With ωB97X-D3(BJ), we obtain for the gas-phase formation of Sn(SiH3)(CH3)3 and SiH3CH3 from Sn(CH3)4 and Si2H6 by silylation a distance between the newly bonded Sn and Si atoms in the first product of 2.54 Å, a MBO of the newly formed Sn–Si bond in product 1 of 0.88, a Hirshfeld atomic charge of tin in product 1 of 0.41 e, a distance between the newly bonded Si and C atoms in the second product of 1.87 Å, a Si–C Mayer bond order in the second product (new bond) of 1.10 and a Hirshfeld charge of the silicon atom in the second product of 0.31 e.